lone Cu adatom on the Ru-alloyed Al(111) surface, with Ru in 25% of top-layer sites by transition-state theory on PBEsol with r2SCAN+rVV10's prefactor (remark: not checked against measurements; the adatom is only metastable, as it can enter the surface; a lower site may have been missed; the adatom is metastable, as it's lower once it enters or rearranges the surface; the adatom is partly embedded, or the surface buckles under it; the added element's arrangement is assumed; the prefactor is assumed, and may be tenfold off) -> rate per path of exchange with a surface atom (25 °C) 1.6e+11 s⁻¹
single Ru atom adsorbed on Ir(100) by transition-state theory on RPBE with r2SCAN+rVV10's prefactor (remark: the same calculation in r2SCAN+rVV10 missed its lab check on barriers; the prefactor is assumed, and may be tenfold off) -> rate per path of exchange with a surface atom (25 °C) 0.51 s⁻¹, rate per path of exchange with a surface atom (100 °C) 190 s⁻¹, rate per path of exchange with a surface atom (250 °C) 160000 s⁻¹, rate per path of exchange with a surface atom (400 °C) 6.6e+06 s⁻¹
single Ta atom adsorbed on W(211) by transition-state theory on RPBE with PBEsol's prefactor (remark: the same calculation in r2SCAN+rVV10 missed its lab check on barriers; the prefactor is assumed, and may be tenfold off) -> rate per path of exchange with a surface atom (25 °C) 9.7e-21 s⁻¹, rate per path of exchange with a surface atom (100 °C) 3e-14 s⁻¹, rate per path of exchange with a surface atom (250 °C) 7.5e-07 s⁻¹, rate per path of exchange with a surface atom (400 °C) 0.0095 s⁻¹
single Mg atom adsorbed on Fe(100) by transition-state theory on RPBE (remark: the same calculation in r2SCAN+rVV10 missed its lab check on barriers; the prefactor is assumed, and may be tenfold off) -> rate per path of exchange with a surface atom (25 °C) 80 s⁻¹, rate per path of exchange with a surface atom (100 °C) 11000 s⁻¹, rate per path of exchange with a surface atom (250 °C) 3e+06 s⁻¹, rate per path of exchange with a surface atom (400 °C) 6.7e+07 s⁻¹
single Mg atom adsorbed on Au(111) by transition-state theory on RPBE with r2SCAN+rVV10's prefactor (remark: the same calculation in r2SCAN+rVV10 missed its lab check on barriers; the prefactor is assumed, and may be tenfold off) -> rate per path of exchange with a surface atom (25 °C) 2.2e+07 s⁻¹, rate per path of exchange with a surface atom (100 °C) 2.3e+08 s⁻¹, rate per path of exchange with a surface atom (250 °C) 3.5e+09 s⁻¹, rate per path of exchange with a surface atom (400 °C) 1.6e+10 s⁻¹
single Ti atom adsorbed on Ag(110) by transition-state theory on PBEsol with r2SCAN+rVV10's prefactor (remark: the same calculation in r2SCAN+rVV10 missed its lab check on barriers; the adatom is metastable, as it's lower once it enters or rearranges the surface; the prefactor is assumed, and may be tenfold off) -> rate per path of exchange with a surface atom (25 °C) 1.1e+09 s⁻¹, rate per path of exchange with a surface atom (100 °C) 5.7e+09 s⁻¹, rate per path of exchange with a surface atom (250 °C) 3.9e+10 s⁻¹, rate per path of exchange with a surface atom (400 °C) 1.1e+11 s⁻¹
a single V adatom on Pt(100) by transition-state theory on PBEsol with r2SCAN+rVV10's prefactor (remark: the same calculation in r2SCAN+rVV10 missed its lab check on barriers; functionals disagree on its spin; the prefactor is assumed, and may be tenfold off) -> rate per path of exchange with a surface atom (25 °C) 7.8e+08 s⁻¹, rate per path of exchange with a surface atom (100 °C) 4.7e+09 s⁻¹, rate per path of exchange with a surface atom (250 °C) 3.6e+10 s⁻¹, rate per path of exchange with a surface atom (400 °C) 1.1e+11 s⁻¹